DFT results

Q: What does DFT (LDA) give for kesterite Ag2ZnGeS4?
A: The volume is 20 Å3/atom.